Calculated properties

| Compound | Symmetry | System | Functional | Remark | Result |
|---|---|---|---|---|---|
| amorphous In-Ga-Zn oxide (In:Ga:Zn = 3:2:1) | - | O atom (bonded to 1 In and 2 Ga; 2.83 Å from the defect) at an O vacancy (charge 0; the missing O was bonded to 2 In and 2 Ga; nearest metals Ga at 1.7 Å, Ga at 1.8 Å, In at 2.0 Å, In at 2.4 Å and In at 3.5 Å) | r2SCAN meta-GGA | such values missed their lab check; a learned potential made the glass; includes a lasting rearrangement of the glass | ¹⁷O C_Q 4.58 MHz; quadrupolar asymmetry parameter η$_Q$ 0.37 |
| molybdenum (110) with 0.5 monolayer of adsorbed oxygen in threefold hollow sites, forming a (2×1) superstructure | - | one impact of a neutral 25 eV Xe atom, θ = 0°, impact point 0.1 Å from the uppermost Mo atom, impact parameters 1.77 Å and 1.78 Å to two O atoms at +1.1 Å and +1.1 Å relative to the top, T$_s$ = 0 K | PBEsol on r²SCAN geometries | not checked against measurements; one trajectory, not a mean | residual energy change ΔE (relaxed slab and departed species at rest minus unperturbed slab and free projectile) 0.34 eV |
| 2×1-reconstructed Ge(100) slab with both atoms of every dimer singly H-terminated | - | F atom (bonded to Ge of the surface; F-surface Ge 1.79 Å) of reacted XeF2 (split into Xe (with no bond to the surface) and 2 × F (on Ge)), adsorbed at a surface density of 0.78 × 10¹⁴ per cm² | PBEsol ΔSCF on r²SCAN+rVV10 geometries | its lab check passed, but had no case like this; other products may be lower | F 1s BE (vs. E$_{vac}$ of the adsorbate-free surface, one-point calibration to experiment) 689.15 eV |
| 4H-silicon carbide | - | B-Cl pair (B$_\text{Si}$–Cl$_\text{C}$), lowest formation energy configuration for each q | HSE06 hybrid DFT | not checked against measurements | defect level E(+2/+1) − E$_v$, hydrostatic strain with ΔV/V₀ = -1.5% 2.196 eV; defect level E(+2/+1) − E$_v$, hydrostatic strain with ΔV/V₀ = +1.5% 2.160 eV; (+2/+1) charge transition level above the VBM at -2% biaxial strain in the (001) plane 2.147 eV; (+2/+1) charge transition level above the VBM at +2% biaxial strain in the (001) plane 2.010 eV; thermodynamic transition level (+2/+1) relative to the valence band maximum, uniaxial stress along [100] giving -1% strain, energetically preferred orientation 2.127 eV; thermodynamic transition level (+2/+1) relative to the valence band maximum, uniaxial stress along [100] giving +1% strain, energetically preferred orientation 2.121 eV |
| ZrSiO$_4$ (zirconium orthosilicate) | I4$_1$/amd | vacancy-H pair (Va$_\text{O}$–H$_\text{i}$), charge -3, atom: O with 1 Si at 1.58 Å and 1 Zr at 2.00 Å, 4.3 Å from the defect | PBEsol ΔSCF on r²SCAN geometries | such values missed their lab check; less sure, as charge may have moved towards the hole | O 1s core-level binding energy shift from the defect-free crystal -1.41 eV |
| the reactant complex of the gas-phase abstraction Ru(cod)(CO)3 + OH → Ru(cyclo[CH2CH2CHCHCH2CHCHCH])(CO)3 + H2O | - | doublet; cod: 1,5-cyclooctadiene | PW6B95-D3(BJ)//ωB97X-D3(BJ) | not checked against measurements | enthalpy change from the free reactants at 298 K -137.0 kJ/mol |
| TiSi$_2$ (titanium disilicide) | Fddd | randomly distributed substitutional Nb on Ti sites, 11.9 defects per 100 lattice sites, i.e. 36% of the Ti sublattice | r²SCAN on PBEsol geometries | - | approx. Ti share of PDOS(E$_F$) 55 %; approx. Si share of PDOS(E$_F$) 18 %; approx. Nb share of PDOS(E$_F$) 27 % |
| H-covered AlN(0001) | - | reaction H* + H* → H2(g) (recombinative desorption) at two neighbouring top atoms (Al-H and Al-H), 3/4 of top-layer atoms capped by H, 1.00 nm² supercell | transition-state theory on HSE06-D3(BJ)//r²SCAN+rVV10 | r2SCAN+rVV10 missed its lab check on barriers; a higher saddle may lie on the way; the products lie above the transition state | decimal log of the per-second rate constant for surmounting the reaction barrier at 1100 °C 4.7; decimal log of the per-second rate constant for surmounting the reaction barrier at 1350 °C 6.1; decimal log of the per-second rate constant for surmounting the reaction barrier at 1600 °C 7.1 |
| ZrSSe (Se-Zr-S from the bottom) on HfSe$_2$ bilayer in AbC AbC stacking | - | stacking listed bottom to top, anions in uppercase, layers strained to a common in-plane lattice constant | HSE06 on r²SCAN+rVV10 geometries | not checked against measurements | computed E$_{gap}$ 1.09 eV |
| ZnS (zinc(II) sulfide) | F$\bar{4}$3m | sheared along [11$\bar{2}$] on (111), cell otherwise free to relax | r2SCAN meta-GGA | - | d$_{min}$(Zn–S) at peak stress (neighbor pairs of the unstrained lattice) 2.31 Å; max. Zn-S interatomic distance at max. stress (zero-strain neighbor list) 2.48 Å |
| product complex of the gas-phase silylation Pt(acac)2 + SiHCl3 → Pt(SiCl3)(acac) + Hacac | - | singlet; Hacac: acetylacetone (enol), acac: acetylacetonate | r²SCAN-D4//ωB97X-D3(BJ) | not checked against measurements | enthalpy change from the free reactants at 298 K -83.2 kJ/mol |
| ZrC (zirconium monocarbide) | Fm$\bar{3}$m | Bi in solid solution, chemical-potential range limited by precipitation of the pure elements or by vacancies forming spontaneously, without other compounds as competing phases | r2SCAN meta-GGA | this method missed its lab check | activation energy for C-vacancy-mediated diffusion at equilibrium under Zr-rich conditions, referenced to the most stable site 3.42 eV; equilibrium activation energy Q for diffusion via C vacancies in the C-rich limit, measured from its lowest-energy site 5.50 eV |
| Ag substitutional at the Sn site of freestanding single-layer SnO | - | - | dielectric-dependent range-separated hybrid r²SCAN | the defect holds the carrier little better than the perfect sheet does; a charge is only barely stable; such values missed their lab check | ε(0/+1) − E$_v$ 0.93 eV; E$_c$ − ε(0/+1) 4.69 eV; absolute (+1/0) transition level (vacuum level = 0) -6.12 eV |
| α-cristobalite SiO$_2$(101) surface with 4.9 single silanol groups/nm² | - | reaction O-Al(OH)(OiPr)* + H2O → O-Al(OH)2* + iPrOH (co-reactant's ligand exchange; following O-H* + AlMe2(OiPr) → O-AlMe(OiPr)* + CH4 and then O-AlMe(OiPr)* + H2O → O-Al(OH)(OiPr)* + CH4; the grafted Al is bonded to one O and one OH of the surface), simulation cell of area 1.63 nm² | transition-state theory on HSE06-D3(BJ)//r²SCAN+rVV10 with a ωB97M-V cluster correction | r2SCAN+rVV10 missed its lab check on barriers; the products lie above the transition state | base-10 logarithm of the forward reaction rate constant (s⁻¹) from the adsorbed complex at 100 °C 8.6; base-10 logarithm of the forward reaction rate constant (s⁻¹) from the adsorbed complex at 200 °C 9.5; base-10 logarithm of the forward reaction rate constant (s⁻¹) from the adsorbed complex at 300 °C 10.1; base-10 logarithm of the forward reaction rate constant (s⁻¹) from the adsorbed complex at 400 °C 10.5 |
| gaseous toluene | - | - | binary-encounter-Bethe (BEB) theory on G0W0 levels//ωB97X-D3(BJ) | not checked against measurements | total electron-impact ionization cross section at 70 eV 17.3 Å²; total electron-impact ionization cross section at 100 eV 16.7 Å²; total electron-impact ionization cross section at 200 eV 13.1 Å²; total electron-impact ionization cross section at 500 eV 7.61 Å²; total electron-impact ionization cross section at 1000 eV 4.60 Å² |
| diffusion of the pair of substitutional S and a vacancy on Al sites along the coincidence interface of Al3Sc(111) with Ru(0001) | - | commensurate 3:13 supercell, rotated 16.1°, with Ru strained 2.7%/2.7% | r2SCAN meta-GGA | this method missed its lab check; an idealized interface | migration barrier E$_m$, [10$\bar{1}$] direction 1.73 eV; migration barrier E$_m$, [$\bar{1}$2$\bar{1}$] direction 1.73 eV; lowest-direction migration energy relative to bulk 0.33 eV; migration barrier in the easiest direction minus the bulk's, plus the segregation energy -0.77 eV |
| amorphous InGaZnO_x (In/Ga/Zn molar ratio 1/2/1) | - | O atom (of a hydroxyl; neighbours Ga at 1.95 Å (which has 5 O), Zn at 1.97 Å (4 O); H at 0.990 Å; 0.99 Å from the defect) at interstitial H (charge +1; as a hydroxyl; nearest metals Zn at 2.2 Å, Zn at 2.6 Å, Ga at 2.7 Å, Ga at 2.8 Å and In at 2.9 Å), broadening = 1 eV, energy calibrated to expt. ZnO peak | r²SCAN with half a core hole | not checked against measurements; a learned potential made the glass | O K-edge XANES peak height (absolute cross section, peak 1 of 3) 0.89 Mb; X-ray absorption cross-section σ at the 2nd of 3 O K-edge peaks 1.30 Mb; absolute height of the 3rd of 3 oxygen K-edge absorption peaks 1.19 Mb |
| Cu (copper) | Fm$\bar{3}$m | gold impurity atom on the (100) facet, unreconstructed vicinal (9 $\bar{1}$ 1) surface, steps along [011], terrace width 11.4 Å, one Au per 7.6 Å of step length, Au substituting for a surface-layer Cu atom at the foot of the step | DFT (PBEsol) | converged only to about 0.04 eV | work function change relative to the clean surface 0.04 eV |
| 2H-molybdenum(IV) sulfide | P6$_3$/mmc | H interstitial (H$_\text{i}$), total magnetic moment 1 μB for q = 0 and 0 μB for q = -1 | HSE06 hybrid DFT | such values missed their lab check | free-to-bound emission linewidth at 0 K (hole capture in charge state -1) 0.10 eV |
| amorphous indium gallium oxide with an atomic In:Ga ratio of 1:1 | - | In atom (with a share of the trapped electrons; neighbours O at 2.09, 2.11 and 2.14 Å; nearest metal In at 2.76 Å; 1.99 Å from the defect) at an O vacancy with one H 3.4 Å away (charge -1; as H on metal; the missing O was bonded to 3 In and 1 Ga; the metals nearest to the vacant site are In at 1.5 Å, In at 2.0 Å, Ga at 2.2 Å, In at 3.3 Å and Ga at 3.6 Å) | HSE06 ΔSCF on r²SCAN geometries | not checked against measurements; a learned potential made the glass; metals trap two of the electrons, and in HSE06 such forms are almost never as stable as charge +1; without the cell's charged background, about 0.2 eV higher per unit of positive charge | In 3d core-level binding energy shift relative to the In average in the defect-free film -0.30 eV |
| Pca2₁ HfO$_2$ with 6.25% Lu on cation sites, compensated by vacancies on 1.56% of O sites | - | (111)-oriented film, ε = -2% (biaxial), one Hf$_{30}$Lu$_2$O$_{63}$ special quasirandom structure, monodomain, x1 along the long cell axis, x3 along P referenced to fluorite | DFT (PBEsol) | not checked against measurements | stiffness coefficient C11 416 GPa; stiffness coefficient C22 398 GPa; stiffness coefficient C33 391 GPa; stiffness coefficient C23 141 GPa; stiffness coefficient C13 142 GPa; stiffness coefficient C12 178 GPa |
| a single Hf adatom at a B step (with a triangular microfacet) of Rh(111) | - | - | RPBE | the same calculation in r2SCAN+rVV10 missed its lab check on barriers | E$_a$ for hopping on the upper terrace 0.294 eV; diffusion barrier for hopping along the lower step edge 0.363 eV; energy barrier for an adatom at the upper step edge to hop down to the lower terrace 1.011 eV; Ehrlich-Schwoebel (ES) barrier, hopping mechanism, as descent saddle minus terrace saddle 0.840 eV; descent saddle-point energy for the exchange mechanism, relative to the upper-edge adsorption site 0.248 eV; ES barrier for descent by exchange, E$_{saddle}$(step) − E$_{saddle}$(terrace) 0.077 eV |
| clean TiN(100) surface | - | F atom (in C5H2F5O2; bonded to C, and to Ti of the surface) of reacted hexafluoroacetylacetone (enol) (split into C5H2F5O2 (on Ti) and F (on Ti)), adsorbed at a surface density of 0.86 × 10¹⁴ per cm² | RPBE ΔSCF on r²SCAN+rVV10 geometries | not checked against measurements; other products may be lower | core-level F 1s binding-energy shift (relative to F bonded to C in gaseous Hhfac, F-C 1.35 Å, after adding the adsorbate-free surface's work function) -3.74 eV |
| amorphous Ga2O3 | - | O atom (bonded to 3 Ga at 1.78 to 1.93 Å), defect-free, quenched sample 6 | HSE06 on r²SCAN geometries | such values missed their lab check; a learned potential made the glass | ¹⁷O C_Q 5.84 MHz |